{"compound": "ScNb0.65Ta0.35O4", "space_group": "P2/c", "system": "random substitutional alloy", "method": "HSE06", "band gap from the valence band maximum to the conduction band edge near k = (0.33, 0, 0.37) [eV]": 5.36, "band gap from the valence band maximum to the conduction band edge near k = (0.44, 0, 0.47) [eV]": 5.38, "band gap from the valence band maximum to the conduction band edge near k = (0.49, 0.5, 0.25) [eV]": 5.43, "band gap from the valence band maximum to the conduction band edge near k = (0, 0.5, 0.33) [eV]": 5.45, "band gap from the valence band maximum to the conduction band edge near k = (0.37, 0, 0.05) [eV]": 5.55, "band gap from the valence band maximum to the conduction band edge near k = (0.49, 0.31, 0.03) [eV]": 5.59}
{"compound": "AsCuMg", "space_group": "P4/nmm", "system": "zinc at the copper position, growth conditions most conducive to defect formation", "method": "r2SCAN with HSE06 band edges", "remark": "further charges may be stable", "defect formation energy at mid-gap [eV]": 1.07}
{"compound": "KLi3GeO4", "space_group": "P-1", "system": "(001) surface, ending in O over O and Li", "method": "r²SCAN", "energy of filled surface states above the top of the valence band [eV]": 0.48, "onset of empty surface states below the bulk CB edge [eV]": 0.19, "half the trace of the surface stress tensor (tensile positive) [N/m]": -0.2}
{"compound": "θ-Al2O3", "space_group": "C2/m", "system": "silicon at the aluminum position next to an aluminum monovacancy", "method": "PBE0", "remark": "the host may rearrange around Si_Al–v_Al(-1)", "E(-/2-) - E_VBM [eV]": 2.35}